PBEsol gives a (100) slab of MgZn<sub>5</sub>O<sub>6</sub> (C2) (9.7 Å film) a surface formation energy of 1.1 J/m^2. PET-OMat-S (machine-learned potential) predicts that a (0001) slab of MnFe<sub>2</sub> (P-3m1) (9.5 Å film) has a surface formation energy of 2.8 J/m^2. MACE-MPA-0 (machine-learned potential) predicts that a (001) slab of Ir<sub>2</sub>Pd<sub>3</sub> (Immm) (6.8 Å film) has a surface formation energy of 1.7 J/m^2. PET-OMAD-S (machine-learned potential) gives a (100) slab of LaSn<sub>2</sub> (Cmmm) (6.8 Å film) a surface formation energy of 0.7 J/m^2. RPBE predicts that a (110) slab of FeCu (P4/mmm) (7.0 Å film) (remark: doubtful: it includes the strain energy of another functional's geometry) has a surface formation energy of 1.5 J/m^2. rev-vdW-DF2 gives a (110) slab of HfPdBi (I4mm) (11.9 Å film) a surface formation energy of 1.2 J/m^2. r2SCAN gives a (11-20) slab of Pb<sub>5</sub>S<sub>4</sub>Se (R-3m) (8.6 Å film) (remark: doubtful: it includes the strain energy of another functional's geometry) a surface formation energy of 0.3 J/m^2. PET-MAD-S 1.6 (machine-learned potential) predicts that the (010) surface of InGa5As6 (Cm) (6.1 Å film) has a surface formation energy of 0.7 J/m^2. PBEsol predicts that a (11-20) slab of GaInAsBi (P3m1) (8.7 Å film) has a surface formation energy of 0.4 J/m^2. PBE predicts that a (11-20) slab of HfWN<sub>2</sub> (P-6m2) (5.9 Å film) has a surface formation energy of 2.4 J/m^2. WC gives the (100) surface of CrCS (Pmn21) (7.2 Å film) (remark: doubtful: it includes the strain energy of another functional's geometry) a surface formation energy of 1.0 J/m^2. PBEsol predicts that the (001) surface of Pd2Ga (Pnma) (3.9 Å film) has a surface formation energy of 1.7 J/m^2. MEAM (force field) predicts that a (001) slab of Pt2Mo-type VNi<sub>2</sub> (Immm) (7.4 Å film) has a surface formation energy of 2.4 J/m^2. MACE-MPA-0 (machine-learned potential) predicts that a (11-20) slab of TaSnS<sub>2</sub> (P6<sub>3</sub>/mmc) (4.9 Å film) has a surface formation energy of 1.1 J/m^2. LDA gives a (001) slab of karrooite (magnesium dititanate) (Cmcm) (10.1 Å film) (remark: doubtful: it includes the strain energy of another functional's geometry) a surface formation energy of 1.6 J/m^2. r2SCAN+D3(BJ) predicts that a (001) slab of BaSeS<sub>3</sub> (P2<sub>1</sub>/m) (20.4 Å film) (remark: doubtful: it includes the strain energy of another functional's geometry) has a surface formation energy of 0.3 J/m^2. MACE-MPA-0 (machine-learned potential) predicts that a (010) slab of PtNiGeSi (Pmc2<sub>1</sub>) (11.8 Å film) has a surface formation energy of 1.5 J/m^2. PBE predicts that a (11-20) slab of HfZrC<sub>2</sub> (R-3m) (9.9 Å film) has a surface formation energy of 3.4 J/m^2. PBE gives a (110) slab of MnCo<sub>2</sub>Au (Pmm2) (8.6 Å film) a surface formation energy of 1.5 J/m^2. PBE gives a (010) slab of Al<sub>4</sub>P<sub>3</sub>As (Cm) (7.9 Å film) a surface formation energy of 0.8 J/m^2. PET-MAD-S 1.6 (machine-learned potential) predicts that a (001) slab of niobium disulphide (I4<sub>1</sub>/amd) (11.9 Å film) has a surface formation energy of 0.7 J/m^2. MACE-MPA-0 (machine-learned potential) predicts that a (11-20) slab of ZnSnCTe (R3m) (5.7 Å film) has a surface formation energy of 0.0 J/m^2. MACE-MPA-0 (machine-learned potential) predicts that a (110) slab of ScVGe<sub>4</sub> (F222) (6.6 Å film) has a surface formation energy of 1.1 J/m^2. RPBE gives a (010) slab of CoNiGe<sub>2</sub> (Pmn2<sub>1</sub>) (21.3 Å film) (remark: doubtful: it includes the strain energy of another functional's geometry) a surface formation energy of 1.8 J/m^2. PET-MAD-S 1.6 (machine-learned potential) predicts that a (100) slab of IrPtSi<sub>2</sub> (Pmn2<sub>1</sub>) (5.3 Å film) has a surface formation energy of 2.0 J/m^2. MACE-MPA-0 (machine-learned potential) predicts that the (010) surface of Cd4SeTe3 (Cm) (4.6 Å film) has a surface formation energy of 0.1 J/m^2. LDA gives the (010) surface of CoNiRu (Imm2) (7.1 Å film) (remark: doubtful: it includes the strain energy of another functional's geometry) a surface formation energy of 3.6 J/m^2. PET-OMat-S (machine-learned potential) predicts that the (001) surface of orthorhombic TiNiSi (Pnma) (10.5 Å film) has a surface formation energy of 2.4 J/m^2. PET-MAD-S 1.6 (machine-learned potential) gives a (100) slab of zinc tin nitride (Pca2<sub>1</sub>) (5.9 Å film) a surface formation energy of 1.3 J/m^2. PBEsol+D3(BJ)+U predicts that a (11-20) slab of HgZnSSe (R3m) (8.3 Å film) (remark: doubtful: it includes the strain energy of another functional's geometry) has a surface formation energy of 0.5 J/m^2. PBEsol predicts that a (11-20) slab of ThAg<sub>2</sub> (P6/mmm) (4.8 Å film) has a surface formation energy of 1.4 J/m^2. PBE+D3(BJ) predicts that a (100) slab of rutile germania (13.3 Å film) (remark: doubtful: it includes the strain energy of another functional's geometry) has a surface formation energy of 1.2 J/m^2.